Calculations on a vacancy on the yttrium sublattice in cubic Al₂Y (#227) with r2SCAN (remark: not checked against measurements) yield a migration activation volume of 4.2 Å3, a Vineyard prefactor of 1.8 THz and a magnitude of the imaginary frequency at the saddle point of 1.7 THz.